DFT results

r2SCAN+rVV10 gives a Pca2_1 Hf0.5Zr0.5O2(111) ferroelectric capacitor with Ir(111) electrodes under short-circuit boundary conditions (6 cation planes thick, ordered alloy, fcc Ir strained to fit the film, abrupt single-domain model, polarization counted from cubic fluorite, with 1/2 O added for each outermost cation at its top interface, polarized toward the top interface) (remark: not checked against measurements; includes any change in the interface's reconstruction) an energy of the oxidized interface relative to the stoichiometric one (uncorrected, referenced to O2 at 0 K) of -2.27 eV per O added. spin-polarized r2SCAN+rVV10 on geometries relaxed without spin predicts that a shorted metal-ferroelectric-metal structure of Pca2_1 Hf0.5Zr0.5O2(001) with Ta-terminated TaN(111) as top and bottom electrodes (abrupt-interface monodomain model, ordered alloy 8 cation planes thick, TaN (rock salt) epitaxially strained to the film, P vs. cubic fluorite, added O coverage of 1/2 per outermost cation at the upper interface, P toward the upper interface) (remark: not checked against measurements; an electrode reconstructed; an electrode reconstructed in the reference capacitor; includes any change in the interface's reconstruction) has an energy of the oxidized interface relative to the stoichiometric one (uncorrected, referenced to O2 at 0 K) of -4.91 eV per O added. LDA on r2SCAN+rVV10 geometries predicts that a shorted metal-ferroelectric-metal structure of Pca2_1 Hf0.5Zr0.5O2(001) with O-terminated IrO2(100) as top and bottom electrodes (8 cation planes thick, ordered alloy, rutile IrO2 strained to fit the film, abrupt single-domain model, polarization counted from cubic fluorite, with 1 O added for each outermost cation at its top interface, polarized toward the top interface) (remark: not checked against measurements; the reference film became distorted at an interface; includes any change in the interface's reconstruction) has an energy of the oxidized interface relative to the stoichiometric one (uncorrected, referenced to O2 at 0 K) of -0.65 eV per O added.